Simulation summary

Task: estimate the r2SCAN+U result for monoclinic Ba4CaCu2Cr4F28 (C2).
Answer: separation of the two highest valence bands in the VBM spin channel 0.01 eV and separation of the valence-band edges of the two spin channels 0.94 eV

Task: estimate the r²SCAN result for Cu9O2(PO4)4(OH)2 (P-1).
Answer: separation of the two highest valence bands in the VBM spin channel 0.00 eV